Computed values

crystal; system; theory; remark; l = 0 component of the spin population in the atom's PAW augmentation sphere [electrons]; np↑ − np↓ within the atomic PAW sphere [electrons]; net spin of d character in the atom's projector augmented-wave sphere [electrons]
melt-quenched amorphous InGaZnO4 (quench rate 3 K/ps); "In atom (neighbours O at 2.05, 2.15, 2.21, 2.23 and 2.56 Å; nearest metal Zn at 3.14 Å; 1.99 Å from the defect) with the most spin in its sphere at an O vacancy (charge +1; the missing O was bonded to 2 In and 1 Zn; nearest metals Zn at 1.9 Å, In at 2.0 Å, In at 2.0 Å, Ga at 3.3 Å and Zn at 3.6 Å)"; r2SCAN; "a learned potential made the glass; this form is never the stable one in HSE06"; 0.047; 0.033; 0.007